{"formula": "interstitial H near the interface of Al2O3 on As-terminated In0.5Ga0.5As(001)", "case": "0.3 Å into the amorphous Al2O3 from interface 2, the lower As-terminated (001) face of In0.5Ga0.5As against Al2O3, bonded to 1 O at charge +1, bonded to 2 Al at charge -1", "xc": "TASK", "remark": "one site in one model; shallow levels aren't counted; includes a wider rearrangement of the stack; its depth differs with its charge", "thermodynamically stable charge state for EF at the In0.5Ga0.5As valence band maximum [e]": 1, "equilibrium charge state with EF at the conduction band edge of In0.5Ga0.5As [e]": -1}